DFT results

Formula  Space group  Case  Theory  Surface energy [J/m2]
Y3Pd5  Cmcm  (111) surface  DFT-r2SCAN  1.26
BaSnAs2(310) surface  I-42d  -  r2SCAN+rVV10  0.67